{"formula": "monoclinic Na5InO4", "sg": "C2/m", "xc": "DD-r2SCANH+SOC", "computed E_gap [eV]": 3.41}